First-principles data

tetragonal CsCuTe4W (space group I-4) by r2SCAN+rVV10 -> modulus of rigidity 13 GPa, elastic modulus (E) 31 GPa
monoclinic Ge2Na3ScSe6 (space group C2) by r2SCAN+rVV10 -> magnetic moment 0.00 μ_B/atom
orthorhombic Lu2Mo3O12(100) by r²SCAN -> surface energy γ 0.40 J m-2
monoclinic Nb5Se8Ta (space group Pm) by r²SCAN -> theoretical density 6.89 g cm⁻³, energy above the lowest-energy combination of other phases -2 meV atom⁻¹, cohesion energy 5.31 eV per atom, electronic DOS g(E_F) 0.44 per eV per atom
Ra2PtAu2 (space group Cmcm) by r²SCAN -> ΔE_f -0.72 eV per atom
tetragonal Co2FeHf(111) (space group P4/mmm) by r²SCAN -> surface energy γ 2.44 J m-2
tetragonal Al5AsBa4O12Si(100) (space group I-4) by r²SCAN -> valence band maximum below the vacuum level 2.76 eV
cubic Ag3NbS4 (space group P-43m) by r²SCAN -> bulk modulus K 24 GPa